According to PET-OMat-S (machine-learned potential), Li(Ni) in B2 nickel monoaluminide (space group Pm-3m, no. 221) (1-in-16 replacement) has an energy of substitution of 0.83 eV.
According to PBE+D3(BJ), P(As) in ordered AlSb0.5As0.5 (space group P-4m2, no. 115) (1-in-8 replacement) (remark: doubtful: it includes the strain energy of another functional's geometry) has an energy of substitution of -0.18 eV.
According to DFT (PBE), Cd substituting for Ga (site 3 of 3) in GaAlAs2 (space group P3m1) (1 in 9) (remark: doubtful: it includes the strain energy of another functional's geometry) has an energy of substitution of 1.11 eV.
According to WC, Hg substituting for Ga (site 2 of 2) in Ga3Al2As5 (space group Cm) (1 in 9) (remark: doubtful: it includes the strain energy of another functional's geometry) has an energy of substitution of 1.31 eV.
According to SevenNet-l3i5 (machine-learned potential), Cu(Cd) in CdHg2S3 (space group P3m1, no. 156) (1-in-4 replacement) has an energy of substitution of 1.07 eV.
According to DFT (PBE), Nb(W) in W2MoSi6 (space group Fmmm, no. 69) (1-in-6 replacement) has an energy of substitution of -0.38 eV.
According to PET-OMat-S (machine-learned potential), In(Hf) in HfSnO4 (space group P-42_1m, no. 113) (1-in-4 replacement) has an energy of substitution of 7.64 eV.
At the r2SCAN meta-GGA level, Br(S) (site 3 of 3) in Pb3S2Se (space group P-1, no. 2) (1-in-12 replacement) (remark: doubtful) shows an energy of substitution of -0.05 eV.
According to MACE-MPA-0 (machine-learned potential), W(Nb) (6-fold site) in Ti2NbAlC2 (space group P3m1, no. 156) (1-in-8 replacement) has an energy of substitution of 1.07 eV.
At the DFT-LDA level, Ti substituting for V in SbVS4 (space group P-6m2) (1 in 4) (remark: doubtful: it includes the strain energy of another functional's geometry) shows an energy of substitution of -1.11 eV.
According to DFT (PBE), Se(Te) in mercuric telluride (HgTe) (space group P3_221, no. 154) (1-in-12 replacement) has an energy of substitution of -0.12 eV.
At the r2SCAN meta-GGA level, Si(Al) (site 2 of 2) in ordered Ga0.25Al0.75As (space group P-3m1, no. 164) (1-in-12 replacement) (remark: doubtful: it includes the strain energy of another functional's geometry) shows an energy of substitution of 1.20 eV.
According to vdW-DF2, Cd(Na) in rock salt sodium fluoride (space group Fm-3m, no. 225) (1-in-16 replacement) (remark: doubtful: it includes the strain energy of another functional's geometry) has an energy of substitution of 3.84 eV.
According to optB88-vdW, Cd substituting for Li (4-fold site) in LiH2N (space group C2) (1 in 8) has an energy of substitution of 3.45 eV.
At the r2SCAN+D3(BJ) level, Sb(Te) (next to 3 Pt) in HfPtSe2Te2 (space group P3m1, no. 156) (1-in-8 replacement) shows an energy of substitution of 0.41 eV.
According to DFT (PBE), Cd(Ga) in Y2ScGaN4 (space group R3m, no. 160) (1-in-4 replacement) (remark: doubtful: it includes the strain energy of another functional's geometry) has an energy of substitution of 2.00 eV.
At the PET-OMat-S (machine-learned potential) level, Ga(Cd) (site 2 of 3) in ordered Mg0.25Cd0.75Te (space group R3m, no. 160) (1-in-12 replacement) shows an energy of substitution of 0.66 eV.
At the PET-OMat-S (machine-learned potential) level, Bi(Zn) in ordered Mg0.5Zn0.5O (space group R-3m, no. 166) (1-in-8 replacement) shows an energy of substitution of 3.76 eV.
According to MACE-MPA-0 (machine-learned potential), C(Ge) (next to 2 Si and 2 Sn) in ordered Sn0.125Si0.375Ge0.5 (space group Pmm2, no. 25) (1-in-16 replacement) has an energy of substitution of 1.41 eV.
At the PET-OMat-S (machine-learned potential) level, Si(Al) (site 1 of 4) in ordered AlP0.25As0.75 (space group R3m, no. 160) (biaxial ε∥ = +3% in (0001) ({111} in cubic indices), 1/16 substitution) shows an energy of substitution of 1.56 eV.
At the r2SCAN meta-GGA level, Pb(Sc) in ScTiN2 (space group P4/mmm, no. 123) (1-in-8 replacement) shows an energy of substitution of 9.18 eV.
According to SevenNet-0 (machine-learned potential), Cu substituting for Si in NbSiAs (space group P4/nmm) (1 in 8) has an energy of substitution of 0.84 eV.
At the r2SCAN meta-GGA level, Co(Si) (site 2 of 3) in Si5C (space group I-4m2, no. 119) (1-in-45 replacement) (remark: doubtful: this method may have relaxed the cell to another structure than the given one) shows an energy of substitution of 0.61 eV.
At the r2SCAN+SOC level, Mo(Nb) in ordered Ta0.5Nb0.5C (space group P-6m2, no. 187) (1-in-9 replacement) (remark: doubtful: it includes the strain energy of another functional's geometry) shows an energy of substitution of 0.17 eV.